| compound | space group | method | energy of formation [eV/atom] |
|---|---|---|---|
| rhombohedral Y2CrFe | R3m, #160 | r²SCAN | 0.22 |
| rhombohedral V3WTe7Se | R3m, #160 | r2SCAN+rVV10 | -0.38 |
| monoclinic C11H8N2S | P2_1, #4 | r2SCAN+rVV10 | 0.08 |
| monoclinic Y4N2Te3 | P2_1/c, #14 | r2SCAN+rVV10 | -1.84 |
| La2NiIr3Al4 | P-4m2 | r²SCAN | -0.85 |
| monoclinic ScNi3P2 | C2/m, #12 | r²SCAN | -0.95 |
| In2PaCl6 | P21/c | r2SCAN+rVV10 | -1.72 |
| orthorhombic Cs2UO2(P2O7) | Pmmn, #59 | r²SCAN | -2.76 |
| YMg2Pd4Sn | R-3m | r²SCAN | -0.73 |
| monoclinic Zn2MnSiO4(OH)2 | P2_1/c, #14 | r2SCAN+U | -1.99 |
| hexagonal Ti5Sn3O | P6_3/mcm, #193 | r²SCAN | -0.92 |
| Ba5InTe6 | C2/m | r2SCAN+rVV10 | -1.74 |
| Mg2GaVO6 | R3 | r²SCAN | -2.58 |
| orthorhombic BaSrGa2 | Amm2, #38 | r²SCAN | -0.45 |
| WCrSi2 | P4mm | r²SCAN | -0.17 |
| LaYbZn2 | Fm-3m | r²SCAN | -0.36 |